Calculated properties

Within HSE06 on r²SCAN geometries, a Ga atom (bonded to 4 O; 3.34 Å from the defect) at an O vacancy holding two H (charge 0; as two H on metals; the missing O was bonded to 2 Ga and 1 Zn; nearest metals Ga at 1.7 Å, Ga at 1.9 Å, Zn at 2.0 Å, Ga at 3.0 Å and Ga at 3.2 Å) in non-crystalline Ga-Zn oxide of metal composition Ga:Zn = 5:1 (remark: such values missed their lab check; a learned potential made the glass) is found to have a quadrupole interaction constant C_Q of the ⁷¹Ga nucleus of 23.8 MHz.